Simulation summary

the gas-phase dissociative ionization e⁻ + InCl(PH3) → In(PH3)⁺ + Cl + 2 e⁻; PBE0-D3(BJ)//ωB97X-D3(BJ) (remark: not checked against measurements); thermodynamic threshold (T = 0 K): 9.64 eV
fluorine-on-oxygen substitutional defect in InGaZnO<sub>4</sub> (amorphous), at an O site originally bonded to Ga at 1.83 Å, Ga at 1.85 Å, Zn at 1.96 Å, Fermi level at the conduction band minimum, against ½F2 and ½O2; r2SCAN meta-GGA (remark: a learned potential made the glass; not checked against measurements; one site in one model; the ion has left its site, so it's more like an interstitial near a neutral vacancy); ΔE<sub>f</sub> (charge -1): 1.06 eV
*MoF<sub>6</sub> + *H → *MoF<sub>5</sub> + *HF over Mo/N-terminated β-phase Mo<sub>2</sub>N(001); rev-vdW-DF2 (remark: this method puts whole depositions too far uphill); reaction energy for separately adsorbed reactants and products: -0.84 eV
CH<sub>3</sub>OH* → CH<sub>3</sub>O* + H* on Mo(110) precovered with 7.1 F/nm², 1.12 nm² cell; harmonic transition-state theory on r²SCAN+rVV10//rev-vdW-DF2 (remark: the same calculation in rev-vdW-DF2 missed its lab check on clean surfaces' barriers; the barrier may be too high, as the path starts above the reactants' lowest state; the layer rearranges into a higher form than its reference, and a lower one may exist; any barrier to entering the layer is left out); log10 of the unblocked reaction probability per gas-surface encounter at 300 °C (no blocking by the layer): 0.0
bare W(110) surface, S atom (bonded to H and C, and to 2 W of the surface) of intact adsorbed MeSH, coverage 0.88 per nm²; r²SCAN ΔSCF on r²SCAN+rVV10 geometries (remark: not checked against measurements; at best metastable, as a reacted form is lower); core-level S 2p3/2 binding-energy shift (relative to S bonded to H and C in gaseous MeSH, after adding the adsorbate-free surface's work function): -0.32 eV; initial-state part of the S 2p3/2 shift (relative to S bonded to H and C in gaseous MeSH, after adding the adsorbate-free surface's work function): 3.19 eV; final-state (screening) part of the S 2p3/2 shift (relative to S bonded to H and C in gaseous MeSH, after adding the adsorbate-free surface's work function): -3.51 eV
otherwise hydrogen-covered silicon (111) surface, reaction SiH3Cl(g) → SiH3* + Cl* (dissociative adsorption) at two neighbouring top atoms (bare Si and bare Si), 1.15 nm² cell; r²SCAN+rVV10; R(Si-Si) in the transition-state geometry, new bond: 3.17 Å; d(Cl–Si) at the TS (bond formed): 2.35 Å; transition-state interatomic distance of the Si–Cl bond broken in the reaction: 2.22 Å; ν<sub>i</sub>(TS), lower bound: 142 cm^-1
fcc-Cu(111)/hcp-Ru(0001) heterointerface, listed from the bottom up, matched at 16:13 surface cells, strained by up to 1.9%, each crystal's close-packed rows turned from the last one's by 14°; PBEsol + Landauer transport (remark: the same calculation in r2SCAN missed its lab check; an idealized interface); resistance-area product: 1.10 fΩ m²; average probability that an electron coming from the lower Cu is reflected: 51.7 %; average reflection probability R for electrons incident from the upper Ru side: 67.4 %; area-normalized Landauer conductance: 0.5394 ×10¹⁵ S/m²
cleavage of the In–O bond by HCl in water for the InF<sub>2</sub>(H<sub>2</sub>O)-OIn(OH)<sub>2</sub>(H<sub>2</sub>O) cluster model of In<sub>2</sub>O<sub>3</sub>, 3 further explicit waters, etchant at 1 mol/L, its parts already together, a path on which the metal first binds the new group; LC-ωPBE-D3(BJ)/SMD//B3LYP-D4 (remark: this method missed its lab check; the change with temperature is unreliable; the metal has fewer neighbors than in many solids, so may react far more easily than its film; the metal may hold too few waters; ωB97M-V's barriers on metals are below measured ones; forms with a further bridge, which can be much lower, were left out); common logarithm of the transition-state theory (TST) rate per bond per second with 1 molar pre-associated etchant at 80 °C: 5.3
polar orthorhombic (Pca21) Hf0.5Zr0.5O2 with Gd on 6.25% of the cation sites and Ta on 6.25% of the cation sites, stress-free, one quasi-random Hf14Zr14Gd2Ta2O64 cell, uniform polarization reversal with the polar and spacer layers swapping roles; r²SCAN+rVV10 (remark: this method missed its lab check; another path to the same state is lower; real films switch at far lower fields); ideal coercive field from the steepest point of the switching energy profile, forward: 13.5 MV/cm; theoretical intrinsic coercivity from the steepest slope of the polarization-reversal path, backward: 14.2 MV/cm
clean AlN(10-10) slab, surface Al atom (bonded to 3 N, and to N of the adsorbate; 0.1 Å above the adsorbate-free surface's top heavy atom) beside intact adsorbed SiMe3(NMe2), coverage 1.08 per nm²; r²SCAN ΔSCF on r²SCAN+rVV10 geometries (remark: its lab check passed, but had no case like this; its calibration, in a metal, may not carry over; at best metastable, as a reacted form is lower); Al 2p3/2 XPS peak position on a binding-energy scale zeroed at the adsorbate-free surface's vacuum level and calibrated with one measured line: 77.94 eV
atomic H adsorbed on clean Au(111), coverage 0.86 per nm²; rev-vdW-DF2 (remark: the real surface's reconstruction is left out); shortest H_ads–Au_surf bond distance: 1.88 Å
SiF<sub>3</sub>N(CH<sub>3</sub>)<sub>2</sub>* dissociation into N(CH<sub>3</sub>)<sub>2</sub>* and SiF<sub>3</sub>* on the Ni/Si-terminated NiSi(111) surface; RPBE//rev-vdW-DF2 (remark: not checked against measurements); reaction energy for separately adsorbed reactants and products: -1.04 eV